DFT results

GGA-PBE run on NbS2Se2W, 2D slab, biaxial in-plane strain ε = +0.75% (remark: doubtful) finished: WF = 5.31 eV
r²SCAN run on Al3As8B5 (space group Cm, #8) finished: electronic density of states near the Fermi level (within about 0.4 eV) = 0.064 states/eV per atom
PBE+D3(BJ) run on MoS2Se6W3 (space group P3m1, #156) finished: volume = 19.2 Å³ per atom
SevenNet-l3i5 (machine-learned potential) run on S2Se2SnTi, 2D slab, biaxial in-plane strain ε = +1.5% finished: E_strained − E_unstrained = 3.714 meV/atom, mean in-plane stress (σ_xx + σ_yy)/2 (negative in compression) = 0.984 N/m